Relaxed structures from a DFT study of the reaction Si3H8* + Br* → SiH3SiH2SiH2* + HBr* on Si-terminated tetragonal WSi2(112) precovered with 6.4 Br per nm²

They can include metastable forms and reference structures, such as a clean host or a free molecule. Learned potentials proposed many of the starting structures, and made any amorphous part.

A slab (Br8Si60W24), relaxed in rev-vdW-DF2 with the first 48 atoms held:
92
Lattice="12.8777 0 0 -3.2607 9.6582 0 0 0 27.5" pbc="T T F"
Si 3.079 3.092 6
Si 9.518 3.092 6
Si -0.154 6.311 6
Si 6.285 6.311 6
Si 3.051 9.531 6
Si 9.49 9.531 6
Si 5.51 2.3 6.67
Si 11.949 2.3 6.67
Si 2.276 5.519 6.67
Si 8.715 5.519 6.67
Si -0.957 8.739 6.67
Si 5.482 8.739 6.67
W 1.479 1.485 7.322
W 7.918 1.485 7.322
W 4.685 4.705 7.322
W 11.124 4.705 7.322
W 1.451 7.924 7.322
W 7.89 7.924 7.322
Si 3.887 0.671 7.973
Si 10.326 0.671 7.973
Si 0.654 3.89 7.973
Si 7.093 3.89 7.973
Si 3.86 7.109 7.973
Si 10.299 7.109 7.973
Si 3.085 3.098 8.643
Si 9.524 3.098 8.643
Si -0.148 6.317 8.643
Si 6.29 6.317 8.643
Si 3.057 9.537 8.643
Si 9.496 9.537 8.643
W 5.493 2.283 9.294
W 11.932 2.283 9.294
W 2.26 5.503 9.294
W 8.699 5.503 9.294
W -0.973 8.722 9.294
W 5.465 8.722 9.294
Si 1.462 1.468 9.946
Si 7.901 1.468 9.946
Si 4.668 4.688 9.946
Si 11.107 4.688 9.946
Si 1.435 7.907 9.946
Si 7.874 7.907 9.946
Si 3.893 0.676 10.616
Si 10.332 0.676 10.616
Si 0.66 3.896 10.616
Si 7.099 3.896 10.616
Si 3.866 7.115 10.616
Si 10.304 7.115 10.616
W 9.486 9.535 11.25
W 3.083 3.092 11.256
W 9.503 3.091 11.284
W -0.16 6.311 11.269
W 6.291 6.298 11.284
W 3.051 9.522 11.279
Si 5.526 2.279 11.894
Si 11.929 2.293 11.881
Si 2.251 5.515 11.888
Si 8.64 5.531 11.928
Si -0.953 8.742 11.859
Si 5.477 8.69 12.09
Si 4.662 4.683 12.566
Si 7.911 7.941 12.63
Si 1.438 1.459 12.737
Si 7.932 1.461 12.689
Si 11.125 4.71 12.679
Si 1.44 7.913 12.765
W 3.874 0.69 13.149
W 0.645 3.913 13.137
W 10.345 7.164 13.132
W 10.407 0.731 13.183
W 3.865 7.047 13.219
W 7.073 3.907 13.315
Si 6.221 0.065 13.842
Si 2.933 3.105 13.837
Si 9.486 9.49 13.835
Si 9.587 3.032 13.937
Si -0.185 6.273 13.87
Si -0.914 8.786 14.344
Si 5.816 5.848 14.38
Si -0.686 2.251 14.507
Si 5.113 2.575 14.53
Si 9.228 5.377 14.477
Si 2.178 5.643 14.541
Si 4.349 8.403 15.203
Br 6.441 9.45 15.584
Br 7.914 2.849 15.772
Br 9.65 5.743 16.685
Br 5.934 5.963 16.674
Br -0.67 2.12 16.77
Br 4.742 2.365 16.765
Br 1.971 5.336 16.771
Br 3.456 8.671 17.233
